Task: estimate the GGA-PBEsol result for an isolated sheet of HfVS₂Se₂ (uniaxial Δa/a0 = +1%, with a the shortest lattice vector).
Answer: DOS within ~0.2 eV of EF 0.483 states/eV per atom, spin polarisation in the vicinity of the Fermi level 78.23 %, largest single-site spin moment (m_max) 1.070 μB, energy relative to the unstrained structure 0.667 meV per atom and in-plane uniaxial stress (+ tensile, − compressive) 0.695 N/m

Q: What does GGA-PBEsol give for trigonal vanadium molybdenum nitride (VMo₃N₄) in P3̄m1 (+2% biaxial (0001) strain at constant perpendicular cell length)?
A: The DOS within ~0.2 eV of EF is 0.445 states/eV per atom, the energy relative to the unstrained structure is 18.50 meV per atom and the ⟨σ∥⟩ (tension positive) is 15.23 GPa.

Q: What does GGA-PBE give for CsCl-type RuAl?
A: The DOS within ~0.2 eV of EF is 0.752 states/eV per atom and the Fermi-surface average of vF is 5.804 10⁵ m/s.

Q: What does r²SCAN give for orthorhombic TiTa₃Mo₄ intermetallic in Cmm2 (biaxially strained by +1% in the (010) plane)?
A: The DOS within ~0.2 eV of EF is 0.895 states/eV per atom, the energy relative to the unstrained structure is 2.814 meV per atom and the ⟨σ∥⟩ (tension positive) is 2.633 GPa.